Formula  Space group  System  Theory  Result
Ta  Im-3m, cubic  Mg_Ta at a ⟨100⟩-type edge dislocation, Burgers vector b = ⟨100⟩, ξ = ⟨011⟩, glide on (011), linear defect density of 1 per 9.3 Å  GGA-PBEsol  shortest interatomic distance to Mg at the core 2.75 angstrom; q_Löwdin(Mg) at the dislocation core 1.16 e; distance of the lowest-energy site from the dislocation core centre 1.6 angstrom; Voronoi excess volume of its most favourable core site before segregation 23.6 %
GaAs  F-43m, cubic  Mg replacing Ga at the As-core Frank partial of vacancy type, partial with b = 1/3⟨111⟩ bounding a (111) stacking fault, ξ ∥ ⟨110⟩, lowest-energy core of those found, 1 defect per 16.0 Å of line length  r2SCAN meta-GGA  dNN(Mg), bulk, q = -1 2.54 angstrom; Lowdin charge of Mg, bulk defect in charge state -1 1.43 e